First-principles data

Compound, Case, Method, Product-state length of the new C-Li bond [Å]
LiF(100), "ligand transfer F* + Si(CH3)4 → CH3* + SiF(CH3)3, which hands CH3 to a top Li atom (originally bonded to 5 F), 1.18 nm² cell", r2SCAN+rVV10, 2.35